| Formula | Symmetry | System | Theory | Result | expt. |
|---|---|---|---|---|---|
| B2NP | #115 | - | PBE+D3(BJ) | second-order elastic constant C13 108.5 GPa; second-order elastic constant C33 507.9 GPa; second-order elastic constant C44 254.0 GPa; isotropic Poisson ratio (VRH) 0.131; estimated Vickers hardness (empirical correlation) 33.38 GPa; polycrystalline P-wave velocity 12.73 km/s | - |
| SiO2 (silica) | #15 | biaxial ε∥ = -0.8%, (010) plane | mBJ | calculated energy band gap 8.54 eV | unstrained SiO2 (phase not stated): band gap 9.0 eV (300 K) |
| D022 niobium trialuminide | - | - | DFT (LDA) | average DOS within approximately ±0.2 eV of the Fermi level 0.130 states/eV per atom | - |
| CNNb2 | #166 | biaxial ε∥ = +1%, (10-10) plane | DFT-PBEsol | unit-cell parameter c 15.48 Å; D_calc 8.017 g/cm³; mean nearest-neighbour (NN) spacing 2.188 Å; shortest C–neighbor distance in the first coordination shell 2.161 Å; longest C bond length in the first coordination shell 2.172 Å; lattice strain perpendicular to the (10-10) planes -0.684 % | - |
| La3Ti2N3O4 | I-4m2 | -1% uniaxial strain along [110] | DFT-PBE | CBM effective mass 0.47 m_0 | - |
| SnGe5N8 | F-43m | -1.6% uniaxial strain along [001] | DFT-PBE | D_calc 6.536 g/cm³; mean nearest-neighbour (NN) spacing 1.976 Å; shortest Sn–neighbor distance in the first coordination shell 2.034 Å; longest Sn bond length in the first coordination shell 2.034 Å; mean lateral strain ε_lat 0.542 % | - |
| NaCrO2 (sodium chromite) | #12 | +3% axial strain in the [001] direction | DFT-PBEsol | longest Cr bond length in the first coordination shell 2.010 Å; mean lateral strain ε_lat -0.692 % | - |
| BrCsF | #139 | biaxial ε∥ = -0.75%, (001) plane | PET-OMAD-S (machine-learned potential) | average volume per atom 29.4 Å3/atom | - |